Calculated properties

With transition-state theory on RPBE//r2SCAN+rVV10, we obtain for the reaction OH* + phenol → OPh* + H2O (surface group's replacement) on α-cristobalite SiO2(101) at a hydroxyl coverage of 4.9 nm⁻² (one OH per silanol Si) (1.63 nm² surface cell) (remark: not checked against measurements) a log10 of the rate constant of crossing the barrier in s⁻¹ (from the adsorbed state, 300 °C) of -3.5. Calculations on the reaction Si-H* + AlMe3 → Si-Me* + AlHMe2 (ligand's swap with surface hydrogen) on (2×1) dimer reconstruction of silicon (100) bearing one chemisorbed hydrogen atom on each dimer atom (1.18 nm² surface cell) with transition-state theory on rev-vdW-DF2//r2SCAN+rVV10 (remark: not checked against measurements) yield a log10 of the rate constant of crossing the barrier in s⁻¹ (from the adsorbed state, 300 °C) of 3.7 and a log10 of the rate constant of crossing the barrier in s⁻¹ (from the adsorbed state, 400 °C) of 4.9. With transition-state theory on r2SCAN+rVV10, we obtain for the etch step (*N)2(*NH)Si(OCH3) + HF(g) + H2O(g) → (*N)2SiF(OCH3)···*NH2 + H2O(g) (HF adding across the Si-N back bond (to *NH), with H2O as the proton's relay) on NH2/NH-terminated β-Si3N4(0001) (6.0 NH2/nm², 6.0 NH/nm²) (1.50 nm² supercell) (remark: this method missed its lab check on barriers; the products lie above the transition state) a log10 of the rate constant of crossing the barrier in s⁻¹ (from the adsorbed state, 25 °C) of -9.2, a log10 of the rate constant of crossing the barrier in s⁻¹ (from the adsorbed state, 250 °C) of 0.1 and a log10 of the rate constant of crossing the barrier in s⁻¹ (from the adsorbed state, 600 °C) of 5.1.